{"formula": "tetragonal IrCo₂Ni", "sg": "P4/mmm", "case": "at 12 GPa", "xc": "MACE-MPA-0 (machine-learned potential)", "lowest optical-branch frequency at the BZ center (negative for an imaginary mode) [cm-1]": 122.9}
{"formula": "high-temperature hexagonal CsCuCl₃", "case": "on the lattice of CsCuBr3", "xc": "DFT (PBEsol)", "computed Eg [eV]": 0.00, "experiment": "CsCuCl3 (hexagonal, P6122): optical gap = 2.2 eV (film, 298 K, direct, UV-Vis Tauc plot)"}